Calculations on Bi$_{3}$AsS$_{3}$ [P2$_{1}$/m, #11] with r2SCAN meta-GGA yield a lattice constant a of 8.330 Å, a lattice constant b of 4.130 Å and a lattice constant c of 11.63 Å.

Calculations on a (110)-oriented surface of V$_{2}$MoMn [Fm$\bar{3}$m, #225] (10.4 Å thin film) with DFT (PBEsol) yield a surface energy of 3.21 J/m².

With r2SCAN meta-GGA, we obtain for neutral copper on the palladium site ($\mathrm{Cu_{Pd}}$) in PdCuGaO$_{4}$ [Imma, #74] (relative to the pure elements, supercell of 28 atoms) a formation energy of -0.36 eV.

With HISS, we obtain for the (11-20) surface of Ba2SrAg [R3m] (6.8 Å film) a calculated band gap of 0.00 eV.

With r2SCANh, we obtain for neutral interstitial lead ($\mathrm{Pb_{i}}$) in Pb$_{2}$Se$_{5}$ [P1, #1] (35-atom supercell) a calculated widest gap near the Fermi level of 1.155 eV and a calculated gap between filled and empty levels of 1.155 eV.

Calculations on MgSnP [P4/nmm, #129] with SevenNet-0 (machine-learned potential) yield a formation energy of -0.32 eV per atom.

With HISS, we obtain for a (11$\bar{2}$0)-oriented surface of Ba$_{2}$PtGa [R3m, #160] (6.7 Å thin film) a calculated band gap of 0.00 eV.

With r2SCAN+D3(BJ)-ATM+SOC, we obtain for a (110)-oriented surface of BiAsSe [Pnma, #62] (5.2 Å thin film) a calculated band gap of 0.88 eV.

With DFT (PBEsol), we obtain for selenium-site tellurium ($\mathrm{Te_{Se}}$) in calcium selenate (CaSeO$_{4}$) [Cmce, #64] (sublattice concentration 1/4) a calculated widest gap near the Fermi level of 2.895 eV and a calculated gap between filled and empty levels of 2.895 eV.

With r2SCAN meta-GGA, we obtain for scandium digermanide (ScGe$_{2}$) [Fddd, #70] a lattice constant a of 5.290 Å, a lattice constant b of 5.294 Å, a lattice constant c of 16.78 Å, a density of 5.377 g/cm³, a mean distance to the nearest neighbour of 2.639 Å and a mean distance from Sc to its 12 nearest neighbours of 3.114 Å.

Calculations on a neutral Sn vacancy (site 2 of 3) in Pb3Sn3SSe5 [P3m1] (36-atom cell, from the pure elements) with DFT (PBEsol) yield a formation energy of 1.23 eV.

Calculations on a (100)-oriented surface of MgZn$_{5}$O$_{6}$ [C2/m, #12] (6.4 Å thin film) with r2SCAN+D4 yield an ionization potential of 5.13 eV.

With DD-RSH-CAM, we obtain for silver-site rhodium ($\mathrm{Rh_{Ag}}$) in silver(I) tricyanomethanide (AgC$_{4}$N$_{3}$) [Ima2, #46] (x_Rh = 16.7%) a calculated widest gap near the Fermi level of 4.751 eV, a calculated gap between filled and empty levels of 4.751 eV, a net spin moment of the cell of 2 μB and a largest spin moment on one atom of 1.595 μB.

Calculations on gallium-site silicon ($\mathrm{Si_{Ga}}$) (site 1 of 3) in In$_{3}$Ga$_{3}$P$_{5}$As [Pm, #6] (sublattice concentration 1/6) with DFT (PBEsol) (remark: doubtful) yield a substitution energy of 1.15 eV.

Calculations on a (010)-oriented surface of Sc$_{6}$Au$_{5}$Ag [Cmmm, #65] (14.3 Å thin film) with r2SCAN meta-GGA yield a mean distance to the nearest neighbour of 2.834 Å, a distance between the film's outermost nuclei of 12.19 Å and a shortest distance between two atoms of 2.765 Å.

With DFT (PBEsol), we obtain for Cs2AgPbBr3Cl3 [Fmm2] a density of states within about 0.4 eV of the Fermi level of 0.164 states/eV per atom and a highest zone-centre vibration of the computed cell of 223.2 cm⁻¹.